First-principles data

## H3PO4-facilitated water attack on cluster-modeled SiGe (GeH3-SiH3) with Ge-Si bond rupture in an aqueous medium, explicit solvation by 3 extra waters, 1 molar etchant, direct channel, not via an adduct
PBE0-D3(BJ)/SMD//B3LYP-D4 results
remark: this method missed its lab check
G_rel of the reactant complex (RC) at 25 °C, with the infinitely separated reactants set to zero: 26.2 kJ/mol
relative Gibbs energy of the TS at 25 °C (Ge-O formation, Ge-Si cleavage and 2 H transfers, separated reactants = 0): 185.2 kJ/mol
ΔG of the product complex vs. separated reactants (25 °C): 36.9 kJ/mol

## amorphous In-Zn oxide (In:Zn = 1:5), O atom (bonded to 4 Zn; 3.58 Å from the defect) at interstitial H (charge -1; as a hydroxyl; nearest metals Zn at 2.4 Å, Zn at 2.5 Å, Zn at 2.7 Å, Zn at 2.8 Å and In at 2.8 Å)
r²SCAN results
remark: not checked against measurements; a learned potential made the glass; it may ionize in a larger cell; metals trap two of the electrons, and in HSE06 such forms are almost never as stable as charge +1; includes a lasting rearrangement of the glass; without the cell's charged background, about 0.2 eV higher per unit of positive charge; with the core hole its sign may differ
initial-state O 1s core-level shift (CLS) from the mean O binding energy in the defect-free film: -0.20 eV
initial-state chemical shift of the O 1s XPS binding energy from the same atom's defect-free value: -0.01 eV